{"formula": "cubic K₂SiF₆(111) on a hexagonal MoS₂(0001) substrate", "xc": "r2SCAN+rVV10 with HSE06 band edges", "E_v(K₂SiF₆) - E_v(MoS₂) [eV]": -3.97, "E_c(K₂SiF₆) - E_c(MoS₂) [eV]": 4.78}
{"formula": "rhombohedral La₄Ti₃O₁₂(101̄4) on an orthorhombic BaTiO₃(100) substrate", "xc": "r2SCAN+rVV10 with HSE06 band edges", "E_v(La₄Ti₃O₁₂) - E_v(BaTiO₃) [eV]": 0.0391, "E_c(La₄Ti₃O₁₂) - E_c(BaTiO₃) [eV]": 1.02}
{"formula": "rhombohedral BiAlO₃(112̄0) on a rhombohedral BiFeO₃(112̄0) substrate", "xc": "r2SCAN+rVV10 with HSE06 band edges", "E_v(BiAlO₃) - E_v(BiFeO₃) [eV]": -0.571, "E_c(BiAlO₃) - E_c(BiFeO₃) [eV]": -0.271}
{"formula": "cubic Na₂S(111) on a tetragonal PbTiO₃(100) substrate", "xc": "r2SCAN+rVV10 with HSE06 band edges", "E_v(Na₂S) - E_v(PbTiO₃) [eV]": 0.334, "E_c(Na₂S) - E_c(PbTiO₃) [eV]": 1.06}
{"formula": "cubic SrF₂(111) on a rhombohedral RbSmO₂(0001) substrate", "xc": "r2SCAN+rVV10 with HSE06 band edges", "remark": "4f levels left out", "E_v(SrF₂) - E_v(RbSmO₂) [eV]": -6.91, "E_c(SrF₂) - E_c(RbSmO₂) [eV]": -2.72}
{"formula": "orthorhombic MoO₃(100) on a hexagonal LaSeF(101̄0) substrate", "xc": "r2SCAN+rVV10 with HSE06 band edges", "E_v(MoO₃) - E_v(LaSeF) [eV]": -2.44, "E_c(MoO₃) - E_c(LaSeF) [eV]": -1.69}
{"formula": "tetragonal ZnGeAs₂(110) on a cubic GaAs(110) substrate", "xc": "r2SCAN+rVV10 with HSE06 band edges", "E_v(ZnGeAs₂) - E_v(GaAs) [eV]": 0.0882, "E_c(ZnGeAs₂) - E_c(GaAs) [eV]": -0.196}
{"formula": "tetragonal LaOBr(001) on a monoclinic Ga₂O₃(100) substrate", "xc": "r2SCAN+rVV10 with HSE06 band edges", "E_v(LaOBr) - E_v(Ga₂O₃) [eV]": 0.0538, "E_c(LaOBr) - E_c(Ga₂O₃) [eV]": 0.911}
{"formula": "α-Cr₂O₃(011̄2) on a rhombohedral Ga₂O₃(011̄2) substrate, lattice match 2", "xc": "r2SCAN+rVV10 with HSE06 band edges", "E_v(Cr₂O₃) - E_v(Ga₂O₃) [eV]": 0.782, "E_c(Cr₂O₃) - E_c(Ga₂O₃) [eV]": 0.692}
{"formula": "cubic AgCl(100) on a tetragonal Sr₃Ti₂O₇(001) substrate", "xc": "r2SCAN+rVV10 with HSE06 band edges", "E_v(AgCl) - E_v(Sr₃Ti₂O₇) [eV]": 0.559, "E_c(AgCl) - E_c(Sr₃Ti₂O₇) [eV]": -0.534}
{"formula": "antifluorite K₂S(110) on a P-AuBr(001) substrate", "xc": "r2SCAN+rVV10 with HSE06 band edges", "E_v(K₂S) - E_v(AuBr) [eV]": 0.380, "E_c(K₂S) - E_c(AuBr) [eV]": 1.23}
{"formula": "rock-salt MgO(100) on an orthorhombic Ca₂Si(100) substrate", "xc": "r2SCAN+rVV10 with HSE06 band edges", "E_v(MgO) - E_v(Ca₂Si) [eV]": -4.34, "E_c(MgO) - E_c(Ca₂Si) [eV]": 1.68}
{"formula": "Fm-3m NaBr(100) on R-3m Ca2AsI(10-14)", "xc": "r2SCAN+rVV10 with HSE06 band edges", "E_v(NaBr) - E_v(Ca₂AsI) [eV]": -3.02, "E_c(NaBr) - E_c(Ca₂AsI) [eV]": 0.218}
{"formula": "cubic GaSb(100) on an orthorhombic RuP₂(101) substrate", "xc": "r2SCAN+rVV10 with HSE06 band edges", "E_v(GaSb) - E_v(RuP₂) [eV]": 0.812, "E_c(GaSb) - E_c(RuP₂) [eV]": 0.381}
{"formula": "cubic LiBr(100) on a tetragonal Dy₂O₂Te(101) substrate", "xc": "r2SCAN+rVV10 with HSE06 band edges", "remark": "4f levels left out", "E_v(LiBr) - E_v(Dy₂O₂Te) [eV]": -2.87, "E_c(LiBr) - E_c(Dy₂O₂Te) [eV]": 1.60}
{"formula": "monoclinic HgCdO₂(111̄) on a trigonal SiO₂(011̄1) substrate", "xc": "r2SCAN+rVV10 with HSE06 band edges", "E_v(HgCdO₂) - E_v(SiO₂) [eV]": 2.17, "E_c(HgCdO₂) - E_c(SiO₂) [eV]": -3.84}
{"formula": "cubic SrS(100) on a cubic Y₂O₃(110) substrate", "xc": "r2SCAN+rVV10 with HSE06 band edges", "E_v(SrS) - E_v(Y₂O₃) [eV]": 1.31, "E_c(SrS) - E_c(Y₂O₃) [eV]": -0.953}
{"formula": "orthorhombic SrHfO₃(001) on an orthorhombic LaInO₃(100) substrate", "xc": "r2SCAN+rVV10 with HSE06 band edges", "E_v(SrHfO₃) - E_v(LaInO₃) [eV]": -0.326, "E_c(SrHfO₃) - E_c(LaInO₃) [eV]": 1.07}
{"formula": "cubic GaP(110) on a monoclinic AlNbO₄(201̄) substrate, lattice match 2", "xc": "r2SCAN+rVV10 with HSE06 band edges", "E_v(GaP) - E_v(AlNbO₄) [eV]": 1.57, "E_c(GaP) - E_c(AlNbO₄) [eV]": -1.33}
{"formula": "monoclinic Y₂Si₂O₇(110) on a tetragonal PbTiO₃(100) substrate", "xc": "r2SCAN+rVV10 with HSE06 band edges", "E_v(Y₂Si₂O₇) - E_v(PbTiO₃) [eV]": -1.46, "E_c(Y₂Si₂O₇) - E_c(PbTiO₃) [eV]": 2.30}
{"formula": "rock-salt KH(100) on a cubic BaO(100) substrate", "xc": "r2SCAN+rVV10 with HSE06 band edges", "E_v(KH) - E_v(BaO) [eV]": -0.326, "E_c(KH) - E_c(BaO) [eV]": 0.953}
{"formula": "cubic CuI(111)A on a rhombohedral MoS₂(0001) substrate", "xc": "r2SCAN+rVV10 with HSE06 band edges", "E_v(CuI) - E_v(MoS₂) [eV]": 0.497, "E_c(CuI) - E_c(MoS₂) [eV]": 1.64}
{"formula": "hexagonal AlN(101̄0) on a tetragonal CsAgO(110) substrate", "xc": "r2SCAN+rVV10 with HSE06 band edges", "E_v(AlN) - E_v(CsAgO) [eV]": 1.53, "E_c(AlN) - E_c(CsAgO) [eV]": 4.45}
{"formula": "cubic NaBr(100) on a trigonal CaMg₂Sb₂(101̄1) substrate, lattice match 2", "xc": "r2SCAN+rVV10 with HSE06 band edges", "E_v(NaBr) - E_v(CaMg₂Sb₂) [eV]": -3.74, "E_c(NaBr) - E_c(CaMg₂Sb₂) [eV]": 0.420}